Computed values

[r²SCAN] ThCu2In [P63/mmc]: average Bader charge of Th = 1.61 e, average Bader charge of Cu = -0.66 e, average Bader charge of In = -0.29 e
[r²SCAN+U] Co₂AcO₆ [C2/m, No. 12]: average Bader charge of Co = 1.74 e, average Bader charge of Ac = 2.43 e, average Bader charge of O = -0.99 e
[r²SCAN+rVV10] SnY₃Se₂ [C2/c, No. 15]: average Bader charge of Y = 1.71 e, average Bader charge of Sn = -2.00 e, average Bader charge of Se = -1.57 e
[r²SCAN] Hg₂La₃ [I4/mmm, No. 139]: average Bader charge of La = 0.95 e, average Bader charge of Hg = -1.41 e
[r²SCAN] Co₂CaSiC [Cmcm, No. 63]: average Bader charge of Ca = 1.39 e, average Bader charge of Co = -0.16 e, average Bader charge of Si = -0.07 e, average Bader charge of C = -1.01 e
[r²SCAN] Zn₃Cu₄ [R3̄, No. 148]: average Bader charge of Cu = -0.14 e, average Bader charge of Zn = 0.18 e
[r²SCAN] CrZrSi [Pnma, No. 62]: average Bader charge of Zr = 1.39 e, average Bader charge of Cr = 0.28 e, average Bader charge of Si = -1.67 e
[r²SCAN] RhCr₂NaO₈ [C2/m, No. 12]: average Bader charge of Na = 0.91 e, average Bader charge of Cr = 2.18 e, average Bader charge of Rh = 1.64 e, average Bader charge of O = -0.86 e